Simulation summary

Ba$_{2}$UMnS$_{4}$O$_{2}$ in I4/mmm, no. 139
functional: PBEsol+SOC
remark: doubtful: the cell and its end members may not have kept one structure
formation energy referenced to the Fm$\bar{3}$m phases of Ba$_{2}$UMnO$_{6}$ and Ba$_{2}$UMnS$_{6}$: -49.63 meV atom⁻¹

Ba$_{2}$UMnS$_{5}$O in I4mm, no. 107
functional: PBEsol
remark: doubtful: the cell and its end members may not have kept one structure
formation energy referenced to the Fm$\bar{3}$m phases of Ba$_{2}$UMnO$_{6}$ and Ba$_{2}$UMnS$_{6}$: -7.484 meV atom⁻¹